{"formula": "Nb", "case": "vacancy-mediated vanadium diffusion on the niobium sublattice, path: the lowest for long-range travel", "xc": "DFT-PBEsol", "remark": "this method makes the host too soft in shear; an unconfirmed saddle; this method missed its lab check", "lowest slope of migration energy vs. tensile biaxial strain in the (110) plane among hop orientations [meV/%]": -64, "strain derivative of the migration barrier for biaxial strain in the (110) plane (tensile positive), maximum over orientations [meV/%]": 50, "change in migration barrier per unit tensile strain, uniaxial stress along [100] [meV/%]": -4}